Simulation summary

Ir(111), with a quarter layer of O in fcc hollows (2×2), C atom (in C10H10Co2O4; bonded to O and 2 Co, and to Ir of the surface) of reacted dicobalt hexacarbonyl tert-butylacetylene (split into C10H10Co2O4 (on Ir), CO (on Ir and O) and CO2 (with O from the slab, with no bond to the surface)), coverage 0.98 per nm²
functional: RPBE ΔSCF on r2SCAN+rVV10 geometries
remark: its lab check passed, but had no case like this; other products may be lower
EB(C 1s) (EF = 0, calibrated to one experimental line): 285.36 eV

OH-terminated α-cristobalite SiO2(101) bearing 4.9 single Si–OH groups per square nanometer, C atom (in C2H8AlHfO3; bonded to 3 H and Al; one of 2 alike) of the adsorbed product of the step Hf-O-H* + AlMe3 → Hf-O-AlMe2* + CH4 (earlier: HfCl4 binds at O-H and loses Cl as HCl, then H2O replaces the grafted group's Cl with OH, releasing HCl (three times)), surface concentration Γ = 0.61 nm⁻²
functional: PBEsol ΔSCF on r2SCAN+rVV10 geometries
remark: its lab check passed, but had no case like this; the product may have lower forms
C 1s core-electron binding energy (CEBE) from the adsorbate-free substrate's vacuum level on a scale anchored to one measured line: 289.09 eV

bare Si(100), with buckled dimers (p(2×2)), C atom (bonded to 2 O and C, and to Si of the surface) of intact adsorbed CF3COOH, coverage 0.85 per nm²
functional: HSE06 ΔSCF on r2SCAN+rVV10 geometries
remark: at best metastable, as a reacted form is lower
C 1s core-electron binding energy (CEBE) from the adsorbate-free substrate's vacuum level on a scale anchored to one measured line: 292.36 eV

gaseous diethylamine (HNEt2), C atom (bonded to 2 H, N and C; one of 2 alike), molecule in vacuo
functional: PBEsol ΔSCF on r2SCAN+rVV10 geometries
C 1s XPS binding energy on the vacuum scale with single-line experimental calibration: 291.29 eV
C 1s binding energy shift relative to C bonded to 4 H in gas-phase CH4: 0.45 eV